{"formula": "ordered TiCl1.5Br1.5", "case": "two-dimensional crystal, both in-plane lattice constants changed by +2%", "xc": "PBE+rVV10L", "remark": "doubtful", "valence band maximum below the vacuum level [eV]": 5.1}